Simulation summary

Q: What does SevenNet-0+D3(BJ) (machine-learned potential) give for Ag1 Ga1 S2 (P-4m2)?
A: The formation energy is -0.6 eV per atom.
Experimentally, Ag1 Ga1 S2 (I-42d) has a formation enthalpy of -302.8 kJ/mol (298 K, EMF).

Task: estimate the DFT (PBEsol) result for TiVB2 (Amm2) (1 + 1 superlattice).
Answer: formation energy -0.9 eV per atom

Task: estimate the vdW-DF-cx result for Ir2 Pb1 Sn1 (P-6m2) (remark: doubtful: it includes the strain energy of another functional's geometry).
Answer: formation energy 0.2 eV per atom

Task: estimate the DFT (PBEsol) result for CoNi (P4/nmm).
Answer: formation energy 0.0 eV per atom

Task: estimate the DFT (PBEsol) result for ScCu2Ag2Sn (Imm2) (1 + 1 superlattice).
Answer: formation energy -0.1 eV per atom

Task: estimate the DFT (LDA) result for As2 Hf1 Mn2 (I4/mmm) (remark: doubtful: it includes the strain energy of another functional's geometry).
Answer: formation energy -0.3 eV per atom

Q: What does MACE-MPA-0 (machine-learned potential) give for Gd1 La1 O8 Ta2 (P2) (m/n superlattice, m = 1, n = 1)?
A: The formation energy is -3.4 eV per atom.

Task: estimate the hybrid DFT (HSE06) result for Ti2TaMoCu2 (P4mm) (1 + 1 superlattice).
Answer: formation energy -0.1 eV per atom

Q: What does SCAN+rVV10 give for C1 Nb1 Zr1 (P-3m1) (m/n superlattice, m = 4, n = 4)?
A: The formation energy is -0.6 eV per atom.

Task: estimate the mBEEF result for Au1 Ni4 Sc1 (F-43m) (remark: doubtful: it includes the strain energy of another functional's geometry).
Answer: formation energy -0.4 eV per atom

Task: estimate the PET-OMat-S (machine-learned potential) result for NbMnFe (Imma).
Answer: formation energy -0.2 eV per atom

Task: estimate the RPA@r2SCAN result for AlB2-type WB₂ (P6/mmm).
Answer: formation energy -0.1 eV per atom